| crystal | symmetry | theory | remark | net spin moment [μB per atom] |
|---|---|---|---|---|
| TiFe3 | Fm-3m | r²SCAN | - | 1.35 |
| KBa3Hf2Nb2O12 | P-4m2 | r²SCAN | - | 0.00 |
| Li3CaSbO5 | P-1 | r²SCAN | - | 0.00 |
| kesterite-type Cu2ZnSiTe4 | - | HSE | - | 0.00 |
| Li3Se4 | C2 | r2SCAN+rVV10 | - | 0.00 |
| In2Al3Sb5 | C2221 | r2SCAN+rVV10 | - | 0.00 |
| Sc2MgIr2Sb2 | I-42d | r²SCAN | - | 0.00 |
| CaNiBN | P4/nmm | r²SCAN | - | 0.00 |
| Ti3InN | Cmcm | r²SCAN | - | 0.00 |
| YAl3N4 | Cm | r2SCAN+rVV10 | - | 0.00 |
| Ca3AlGeTe2 | R3m | r2SCAN+rVV10 | - | 0.00 |
| K5InS4 | Pbca | r2SCAN+rVV10 | - | 0.00 |
| Mg3V2O8 | Cmce | HSE | - | 0.00 |
| Ho3Sc2Al4 | P63/mcm | r²SCAN | 4f moments left out | 0.10 |
| BHS | R3m | vdW-DF3-opt2 | - | 0.00 |
| Na3SnBi2 | Imma | r2SCAN+rVV10 | - | 0.00 |
| InBi3Sb6 | R-3m | r2SCAN+rVV10 | - | 0.00 |
| HgGe5Si2SbAs | Imm2 | r²SCAN | - | 0.00 |
| Lu2ZnS4 | P63mc | r²SCAN | - | 0.00 |
| K2V3O8 | P21212 | HSE | the magnetic order is undecided | 0.08 |
| YMgNi2 | Fm-3m | r²SCAN | - | 0.00 |
| NiHf6N4 | Cmcm | r²SCAN | - | 0.00 |
| Pd3P4S2 | Pbca | HSE06+D3 | - | 0.00 |
| NbMnCo2 | Fm-3m | r²SCAN | - | 1.51 |